First-principles data

(001) rock salt scandium nitride surface, film 4.5 angstroms in thickness
functional: DFT (PBE)
specific surface energy: 1.16 J/m²

(001) C38-type manganese aluminum germanide surface, film 5.8 angstroms in thickness
functional: PET-OMat-S (machine-learned potential)
specific surface energy: 1.09 J/m²

(001) C11b tungsten disilicide surface, film 3.9 angstroms in thickness
functional: WC
remark: doubtful: it includes the strain energy of another functional's geometry
specific surface energy: 2.59 J/m²

(100) tetragonal In4AlAs5 surface (space group I-4m2), film 8.5 angstroms in thickness
functional: DFT (PBEsol)
specific surface energy: 0.58 J/m²

(100) tetragonal LuRu2Si2 surface (space group I4/mmm), film 6.2 angstroms in thickness
functional: DFT (PBEsol)
remark: doubtful: it includes the strain energy of another functional's geometry
specific surface energy: 2.55 J/m²

(110) cubic niobium monoxide surface (space group Pm-3m), film 10.9 angstroms in thickness
functional: r2SCAN meta-GGA
specific surface energy: 2.37 J/m²

ScVC2 (space group R-3m), (11-20) surface, 7.7 Å film
functional: WC
remark: doubtful: it includes the strain energy of another functional's geometry
specific surface energy: 2.90 J/m²

ZrMo2N3 (space group P6322), (10-10) surface, 8.7 Å film
functional: DFT-LDA
specific surface energy: 2.59 J/m²